Computed values

With DFT (r2SCAN), we obtain for HfNbC2 (No. 166) a reflectance at a wavelength of 450 nm of 38 %, a reflectance at a wavelength of 550 nm of 29 %, a reflectance at a wavelength of 633 nm of 28 % and a reflectance at a wavelength of 650 nm of 29 %. With DFT (r2SCAN), we obtain for HoMgSn (No. 139) a ⟨V_Bader⟩(Ho) of 19.5 Å^3, a ⟨V_Bader⟩(Mg) of 10.3 Å^3 and a ⟨V_Bader⟩(Sn) of 45.1 Å^3. Calculations on Rb2Mg2BiAs (P4mm) with hybrid DFT (HSE06) yield a calculated energy band gap of 1.16 eV. Calculations on Rb3LaPu2Se6 (No. 12) with r2SCAN+rVV10 shifted to the HSE06 gap yield a refractive index n (λ → ∞) of 2.18, an ε_inf of 4.75, a RI at 589 nm of 2.30, a long-wavelength refractive-index anisotropy of 0.173, a birefringence at a wavelength of 589 nm of 0.252 and a direct absorption edge (α = 1 μm⁻¹) of 2.53 eV. With DFT (r2SCAN), we obtain for La3AsO3 (No. 12) an average net Bader charge per La atom of 1.97 e, an average net Bader charge per As atom of -1.75 e and an average net Bader charge per O atom of -1.39 e. With DFT (r2SCAN), we obtain for MgPd3Sb (P2/m) a Pd 4d orbital occupancy per atom of 9.5, a mean energy of the filled palladium 4d states measured from the Fermi level of -3.04 eV, a Sb 5s orbital occupancy per atom of 1.6, a mean energy of the filled antimony 5s states measured from the Fermi level of -9.97 eV, a Sb 5p orbital occupancy per atom of 3.5 and a mean energy of the filled antimony 5p states measured from the Fermi level of -3.80 eV. Calculations on CaRhAs2 (No. 63) with DFT (r2SCAN) yield a real dielectric function ε_1(633 nm) of -0.63 and an imaginary part of the dielectric function at 633 nm of 12. Calculations on Sr2Au8Bi (No. 12) with DFT (r2SCAN) yield an interband imaginary permittivity ε″ at 0.5 eV of 80, an interband imaginary permittivity ε″ at 0.75 eV of 62, an interband imaginary permittivity ε″ at 1 eV of 40, an interband imaginary permittivity ε″ at 1.25 eV of 30, an interband imaginary permittivity ε″ at 1.5 eV of 23 and an interband imaginary permittivity ε″ at 2 eV of 16.